Formula & Case & Theory & Remark & Indium-115 quadrupolar coupling C_Q [MHz] \\
\hline
amorphous InGaZnO₄ & In atom (bonded to 6 O at 2.14 to 2.32 Å), no defects, quench #2 & HSE06 on r2SCAN geometries & such values missed their lab check, which had only other elements; a learned potential made the glass & -82 \\